Computed values

* Si5C2Ge3 in R3m, at 8 GPa: DFT (LDA) volume per atom 15 Å^3/atom
* LaMgAg2In2 in P-3m1, #164, fixed SrMgAg2In2 cell: DFT-PBEsol resistivity ρ at 300 K 39 μΩ·cm
* Sr2HfS4 in Pbam, #55, uniaxially strained by +1% along [010]: DFT-HSE06 theoretical E_gap 2.5 eV
* K2CdSnCl6 in R-3, #148: PET-OMAD-S (machine-learned potential) E_f -1.5 eV atom⁻¹